| compound | case | functional | remark | E_vac − E_VBM(bulk) averaged over both surfaces [eV] |
|---|---|---|---|---|
| a free-standing (010) film of 3 cation layers cut from monoclinic (P21/c) HfO2 | bare | r2SCAN+rVV10 | the same calculation in HSE06 missed its lab check; it may have no barrier to the lower form; only metastable; the k-mesh can miss a band edge | 8.17 |